Ti2In0.25Ga0.75N in P63/mmc, random alloy by r2SCAN meta-GGA → E_mix 8.1 meV atom⁻¹, enthalpic interaction parameter 0.172 eV per shared site, theoretical density 5.98 g cm⁻³, (V − V_Vegard)/V_Vegard 0.0 %
Zr0.514Hf0.486S2 in P-3m1, randomly mixed alloy by r2SCAN+rVV10 → E_mix 0.6 meV atom⁻¹, enthalpic interaction parameter 0.007 eV per shared site, theoretical density 4.84 g cm⁻³, (V − V_Vegard)/V_Vegard -0.1 %
MgGe0.625Si0.375As2 in I-42d, random alloy by r2SCAN meta-GGA → E_mix 0.5 meV atom⁻¹, enthalpic interaction parameter 0.009 eV per shared site, theoretical density 3.95 g cm⁻³, (V − V_Vegard)/V_Vegard 0.0 %
Mo3S2Se2 in R-3, random alloy by r2SCAN meta-GGA → E_mix 4.4 meV atom⁻¹, enthalpic interaction parameter 0.031 eV per shared site, theoretical density 5.84 g cm⁻³, (V − V_Vegard)/V_Vegard 0.1 %
HfAl0.5Mn1.5 in P6_3/mmc, randomly mixed alloy by r2SCAN meta-GGA → E_mix -14.8 meV atom⁻¹, enthalpic interaction parameter -0.118 eV per shared site, theoretical density 9.30 g cm⁻³, (V − V_Vegard)/V_Vegard 1.1 %
Cu2CdSnSe0.417S3.583 in I-42m, randomly mixed alloy by r2SCAN meta-GGA → E_mix 1.8 meV atom⁻¹, enthalpic interaction parameter 0.039 eV per shared site, theoretical density 4.88 g cm⁻³, (V − V_Vegard)/V_Vegard 0.0 %
Te0.778Si2.222N4 in P1, randomly mixed alloy by r2SCAN meta-GGA (remark: The cell didn't keep the structure that is given, since its atoms moved up to 2.0 Å from their sites and the atoms of one kind of site moved 0.86 Å together, so its values are those of a distorted form) → E_mix 146.3 meV atom⁻¹, enthalpic interaction parameter 1.778 eV per shared site, theoretical density 4.27 g cm⁻³, (V − V_Vegard)/V_Vegard 1.2 %
Ba4NbTaO9 in P6_3/m, randomly mixed alloy by r2SCAN meta-GGA → E_mix -0.3 meV atom⁻¹, enthalpic interaction parameter -0.009 eV per shared site, theoretical density 6.04 g cm⁻³, (V − V_Vegard)/V_Vegard 0.0 %
In2SiGeO7 in C2/m, random alloy by r2SCAN meta-GGA → E_mix 4.1 meV atom⁻¹, enthalpic interaction parameter 0.090 eV per shared site, theoretical density 5.36 g cm⁻³, (V − V_Vegard)/V_Vegard -0.1 %
ZnGe0.125Sn0.875As2 in I-42d, randomly mixed alloy by r2SCAN+rVV10 → E_mix 3.3 meV atom⁻¹, enthalpic interaction parameter 0.121 eV per shared site, theoretical density 5.53 g cm⁻³, (V − V_Vegard)/V_Vegard 0.0 %
Mn0.25Al0.75B2 in P6/mmm, randomly mixed alloy by r2SCAN meta-GGA → E_mix 16.4 meV atom⁻¹, enthalpic interaction parameter 0.262 eV per shared site, theoretical density 3.67 g cm⁻³, (V − V_Vegard)/V_Vegard 1.0 %
Cu2MgSiSe2.5S1.5 in Pmn2_1, randomly mixed alloy by r2SCAN meta-GGA → E_mix 7.6 meV atom⁻¹, enthalpic interaction parameter 0.065 eV per shared site, theoretical density 4.27 g cm⁻³, (V − V_Vegard)/V_Vegard -0.1 %
BiSbTe3 in R-3m, randomly mixed alloy by r2SCAN+rVV10 → E_mix 1.6 meV atom⁻¹, enthalpic interaction parameter 0.016 eV per shared site, theoretical density 6.98 g cm⁻³, (V − V_Vegard)/V_Vegard 0.0 %
PbSe0.743Te0.257 in Fm-3m, randomly mixed alloy by r2SCAN+rVV10 → E_mix 12.1 meV atom⁻¹, enthalpic interaction parameter 0.126 eV per shared site, theoretical density 8.19 g cm⁻³, (V − V_Vegard)/V_Vegard 0.1 %
Ca2Ga1.286Al0.714O5 in Ima2, randomly mixed alloy by r2SCAN meta-GGA → E_mix 1.9 meV atom⁻¹, enthalpic interaction parameter 0.037 eV per shared site, theoretical density 4.21 g cm⁻³, (V − V_Vegard)/V_Vegard 0.0 %
ZrS0.75Te2.25 in P2_1/m, randomly mixed alloy by r2SCAN+rVV10 → E_mix 44.3 meV atom⁻¹, enthalpic interaction parameter 0.315 eV per shared site, theoretical density 5.91 g cm⁻³, (V − V_Vegard)/V_Vegard 3.9 %
Al0.5Ti0.5B2 in P6/mmm, random alloy by r2SCAN meta-GGA → E_mix 40.4 meV atom⁻¹, enthalpic interaction parameter 0.485 eV per shared site, theoretical density 3.86 g cm⁻³, (V − V_Vegard)/V_Vegard -0.2 %
Rh0.746Au0.254 in Fm-3m, randomly mixed alloy by r2SCAN meta-GGA → E_mix 134.9 meV atom⁻¹, enthalpic interaction parameter 0.712 eV per shared site, theoretical density 14.36 g cm⁻³, (V − V_Vegard)/V_Vegard 0.2 %
Rh0.5In1.5O3 in R-3c, randomly mixed alloy by r2SCAN meta-GGA → E_mix 35.2 meV atom⁻¹, enthalpic interaction parameter 0.470 eV per shared site, theoretical density 7.40 g cm⁻³, (V − V_Vegard)/V_Vegard 0.0 %
La1.25Gd0.75CuO4 in I4/mmm, randomly mixed alloy by r2SCAN meta-GGA → E_mix 7.3 meV atom⁻¹, enthalpic interaction parameter 0.109 eV per shared site, theoretical density 7.22 g cm⁻³, (V − V_Vegard)/V_Vegard 0.2 %
PdSi0.25Ge0.75 in Pnma, randomly mixed alloy by r2SCAN meta-GGA → E_mix 3.0 meV atom⁻¹, enthalpic interaction parameter 0.032 eV per shared site, theoretical density 8.82 g cm⁻³, (V − V_Vegard)/V_Vegard 0.1 %
Ge0.75Mo0.25O2 in P4_2/mnm, randomly mixed alloy by r2SCAN+U → E_mix 33.0 meV atom⁻¹, enthalpic interaction parameter 0.528 eV per shared site, total spin moment per atom 0.17 Bohr magnetons per atom, theoretical density 6.19 g cm⁻³, (V − V_Vegard)/V_Vegard 0.4 %
Ga0.733Mn0.267Sb in F-43m, random alloy by r2SCAN+rVV10 → E_mix 14.6 meV atom⁻¹, enthalpic interaction parameter 0.150 eV per shared site, total spin moment per atom 0.53 Bohr magnetons per atom, theoretical density 5.43 g cm⁻³, (V − V_Vegard)/V_Vegard 0.0 %
Y2Mo0.75Ti1.25O7 in I41/a, random alloy by r2SCAN+U → E_mix 5.3 meV atom⁻¹, enthalpic interaction parameter 0.126 eV per shared site, total spin moment per atom 0.14 Bohr magnetons per atom, theoretical density 5.31 g cm⁻³, (V − V_Vegard)/V_Vegard 0.1 %